crystal	space group	theory	remark	total magnetic moment per atom [Bohr magnetons per atom]
GdCe₂Rb₅S₈	C2/m	r²SCAN+rVV10	the magnetic order is undecided	0.15
Ti₂MnLaO₆	Pmc2₁	DFT (r2SCAN)	-	0.40
La₃Se₄	I-43d	DFT (r2SCAN)	-	0.00
Al₉Th₆CsSi₇As₂	P-6m2	DFT (r2SCAN)	-	0.00
Pd₂RuTi₂	I4/mmm	DFT (r2SCAN)	-	0.00
Al₃₂As₃₁I	P-43m	r²SCANh	-	0.00
Pr2CuO4	Cmce	DFT (r2SCAN)	4f moments left out	0.00
UCe₂CaO₈	I4/mmm	hybrid DFT (HSE06)	-	0.00